Within HSE06, the complex formed by a vacant O site and substitutional Hf on the Al site (Va_O–Hf_Al) in rhombohedral LAO (energetically preferred configuration in each charge state) (remark: rough, as the host's stress is far from linear; not checked against measurements) is found to have a defect relaxation volume in charge state +1 at E_F = E_VBM of 12.5 Å^3, a charge-state +1 relaxation volume, Fermi level pinned to the conduction band edge of 11.1 Å^3, a strain derivative of the defect formation energy, dE_f/dε, for biaxial tension in the (001) plane, q = +1, E_F at the VBM of -250 meV/%, a rate of change of the formation energy with uniaxial-stress tensile strain along [100], q = +1, Fermi energy at the valence band edge, lowest value over orientations of -78 meV/% and a formation energy change per unit tensile strain under [100] uniaxial stress, highest value over orientations, q = +1, E_F at the valence band maximum of -43 meV/%.

The complex formed by substitutional Si on the Al site and substitutional C on the O site (Si_Al–C_O) in sapphire (aluminum oxide) (energetically preferred configuration in each charge state) was studied in r2SCAN (remark: not checked against measurements), where its defect relaxation volume in charge state -1 at E_F = E_VBM equals 5.0 Å^3, its charge-state -1 relaxation volume, Fermi level pinned to the conduction band edge equals -3.0 Å^3, its strain derivative of the defect formation energy, dE_f/dε, for biaxial tension in the (001) plane, q = -1, E_F at the VBM equals -220 meV/%, its rate of change of the formation energy with uniaxial-stress tensile strain along [100], q = -1, Fermi energy at the valence band edge, lowest value over orientations equals -92 meV/% and its formation energy change per unit tensile strain under [100] uniaxial stress, highest value over orientations, q = -1, E_F at the valence band maximum equals -58 meV/%.

The complex formed by the H interstitial and substitutional Ta on the Hf site (H_i–Ta_Hf) in o-hafnia in Pca21 (energetically preferred configuration in each charge state) was studied in DD-r2SCAN (remark: not checked against measurements), where its defect relaxation volume in charge state -1 at E_F = E_VBM equals 2.3 Å^3 and its charge-state -1 relaxation volume, Fermi level pinned to the conduction band edge equals 0.5 Å^3.

Within HSE06, interstitial Pd in α-quartz GeO2 in P3121 (in the lowest form on its migration path) (remark: a rival form or path lies close; not checked against measurements) is found to have an Ω_rel at q = 0 of 19.3 Å^3.

The complex formed by substitutional Al on the Si site and substitutional Al on the Si site (Al_Si–Al_Si) in 3C-silicon carbide in F-43m (energetically preferred configuration in each charge state) was studied in r2SCAN (remark: not checked against measurements), where its defect relaxation volume in charge state -1 at E_F = E_VBM equals 7.3 Å^3, its charge-state -1 relaxation volume, Fermi level pinned to the conduction band edge equals 7.8 Å^3, its lowest (most negative or least positive) strain derivative of the formation energy among defect orientations, (001) biaxial tension, charge state -1, Fermi level at the valence band maximum equals -165 meV/%, its largest (most positive) strain derivative of the formation energy among defect orientations, (001) biaxial tension, charge state -1, Fermi level at the valence band maximum equals -90 meV/%, its rate of change of the formation energy with uniaxial-stress tensile strain along [110], q = -1, Fermi energy at the valence band edge, lowest value over orientations equals -94 meV/% and its formation energy change per unit tensile strain under [110] uniaxial stress, highest value over orientations, q = -1, E_F at the valence band maximum equals -2 meV/%.

Within r2SCAN, the complex formed by substitutional Sr on the Hf site and substitutional F on the O site (Sr_Hf–F_O) in ordered Hf0.5Zr0.5O2 in Pc (ordered phase of the alloy, minimum-energy defect configuration at each q) (remark: not checked against measurements) is found to have a defect relaxation volume in charge state -3 at E_F = E_VBM of 16.5 Å^3 and a charge-state -3 relaxation volume, Fermi level pinned to the conduction band edge of 10.2 Å^3.

Within DD-r2SCAN, La on Zr's site next to a vacancy of O in monoclinic ZrO2 in P21/c (in its lowest form at each charge) (remark: not checked against measurements) is found to have an Ω_rel at q = 0 of 7.6 Å^3.

Mg on Ga's site next to Te on P's site in zinc-blende GaP in F-43m (in its lowest form at each charge) was studied in DD-r2SCAN (remark: not checked against measurements), where its Ω_rel at q = 0 equals 21.3 Å^3, its dE_f/dε for biaxial strain in the (001) plane, tension positive, q = 0 equals -138 meV/%, its strain derivative of the defect formation energy for uniaxial stress along [110] (tensile strain positive), charge state 0, minimum over defect orientations equals -78 meV/% and its dE_f/dε for uniaxial stress ∥ [110] (ε > 0 in tension, q = 0, max. over orientations) equals -58 meV/%.

The complex formed by substitutional Zn on the Cu site and substitutional Zn on the Cu site (Zn_Cu–Zn_Cu) in cuprite copper(I) oxide (energetically preferred configuration in each charge state) was studied in DD-r2SCAN (remark: the pair may not be bound; not checked against measurements), where its defect relaxation volume in charge state +2 at E_F = E_VBM equals 3.2 Å^3, its charge-state +2 relaxation volume, Fermi level pinned to the conduction band edge equals 9.9 Å^3, its lowest (most negative or least positive) strain derivative of the formation energy among defect orientations, (001) biaxial tension, charge state +2, Fermi level at the valence band maximum equals -20 meV/%, its largest (most positive) strain derivative of the formation energy among defect orientations, (001) biaxial tension, charge state +2, Fermi level at the valence band maximum equals 0 meV/%, its rate of change of the formation energy with uniaxial-stress tensile strain along [110], q = +2, Fermi energy at the valence band edge, lowest value over orientations equals -11 meV/% and its formation energy change per unit tensile strain under [110] uniaxial stress, highest value over orientations, q = +2, E_F at the valence band maximum equals 0 meV/%.

Within DD-r2SCAN, the complex formed by a vacant Ga site and substitutional Fe on the Ga site (Va_Ga–Fe_Ga) in gallium(III) nitride (GaN) (energetically preferred configuration in each charge state) (remark: the spin is unsure; not checked against measurements) is found to have a defect relaxation volume in charge state -1 at E_F = E_VBM of 3.6 Å^3, a charge-state -1 relaxation volume, Fermi level pinned to the conduction band edge of -2.4 Å^3, a strain derivative of the defect formation energy, dE_f/dε, for biaxial tension in the (001) plane, q = -1, E_F at the VBM of -37 meV/%, a rate of change of the formation energy with uniaxial-stress tensile strain along [100], q = -1, Fermi energy at the valence band edge, lowest value over orientations of -17 meV/% and a formation energy change per unit tensile strain under [100] uniaxial stress, highest value over orientations, q = -1, E_F at the valence band maximum of -9 meV/%.

Within r2SCAN, the complex formed by substitutional N on the O site and substitutional B on the Si site (N_O–B_Si) in quartz (silicon dioxide) in P3221 (energetically preferred configuration in each charge state) (remark: the spin is unsure; not checked against measurements) is found to have an Ω_rel at q = 0 of -7.3 Å^3.

Within r2SCAN, the S interstitial (S_i) in ruthenium metal (Ru) in P63/mmc (lowest-energy site, S coordinated by 6 Ru) (remark: rough, from a coarse k-mesh) is found to have an Ω_rel of 18.3 Å^3.

The complex formed by substitutional Sn on the Ga site and substitutional Fe on the Ga site (Sn_Ga–Fe_Ga) in beta-gallium(III) oxide in C2/m (energetically preferred configuration in each charge state) was studied in r2SCAN (remark: not checked against measurements), where its Ω_rel at q = 0 equals 10.8 Å^3.

Within HSE06, the complex formed by substitutional C on the N site and substitutional B on the Si site (C_N–B_Si) in sinoite (disilicon dinitride oxide) (energetically preferred configuration in each charge state) (remark: the pair may not be bound; not checked against measurements) is found to have a defect relaxation volume in charge state -2 at E_F = E_VBM of 1.5 Å^3, a charge-state -2 relaxation volume, Fermi level pinned to the conduction band edge of -17.0 Å^3, a strain derivative of the defect formation energy, dE_f/dε, for biaxial tension in the (001) plane, q = -2, E_F at the VBM of -17 meV/% and a strain derivative of the defect formation energy under uniaxial tension along [100], charge state -2, Fermi level at the VBM of -20 meV/%.

The complex formed by the N self-interstitial and substitutional Zr on the Al site (N_i–Zr_Al) in aluminum nitride (AlN) (energetically preferred configuration in each charge state) was studied in DD-r2SCAN (remark: not checked against measurements), where its defect relaxation volume in charge state +1 at E_F = E_VBM equals 18.2 Å^3, its charge-state +1 relaxation volume, Fermi level pinned to the conduction band edge equals 25.2 Å^3, its strain derivative of the defect formation energy, dE_f/dε, for biaxial tension in the (001) plane, q = +1, E_F at the VBM equals -409 meV/%, its rate of change of the formation energy with uniaxial-stress tensile strain along [100], q = +1, Fermi energy at the valence band edge, lowest value over orientations equals -186 meV/% and its formation energy change per unit tensile strain under [100] uniaxial stress, highest value over orientations, q = +1, E_F at the valence band maximum equals -73 meV/%.

The complex formed by a substitutional S dopant and a substitutional Au dopant (S_Si–Au_Si) in silicon (Si) (energetically preferred configuration in each charge state) was studied in DD-r2SCAN (remark: the spin is unsure), where its defect relaxation volume in charge state +1 at E_F = E_VBM equals 3.2 Å^3, its charge-state +1 relaxation volume, Fermi level pinned to the conduction band edge equals 0.5 Å^3, its strain derivative of the defect formation energy, dE_f/dε, for biaxial tension in the (001) plane, q = +1, E_F at the VBM equals -25 meV/%, its rate of change of the formation energy with uniaxial-stress tensile strain along [110], q = +1, Fermi energy at the valence band edge, lowest value over orientations equals -42 meV/% and its formation energy change per unit tensile strain under [110] uniaxial stress, highest value over orientations, q = +1, E_F at the valence band maximum equals 18 meV/%.

Substitutional Fe on the Sn site (Fe_Sn) in cassiterite (stannic oxide) (energetically preferred configuration in each charge state) was studied in HSE06 (remark: not checked against measurements), where its Ω_rel at q = 0 equals -5.1 Å^3.

The Pd–vacancy pair (Va_Co–Pd_Co) in α-cobalt (ground-state configuration along the migration path) was studied in RPBE (remark: a rival form or path lies close; this method missed its lab check), where its Ω_rel equals 2.1 Å^3.

Within HSE06, the complex formed by a substitutional P dopant and a substitutional Al dopant (P_Ge–Al_Ge) in germanium (Ge) (energetically preferred configuration in each charge state) is found to have an Ω_rel at q = 0 of -3.1 Å^3, a dE_f/dε for biaxial strain in the (001) plane, tension positive, q = 0 of 18 meV/%, a strain derivative of the defect formation energy for uniaxial stress along [110] (tensile strain positive), charge state 0, minimum over defect orientations of 8 meV/% and a dE_f/dε for uniaxial stress ∥ [110] (ε > 0 in tension, q = 0, max. over orientations) of 10 meV/%.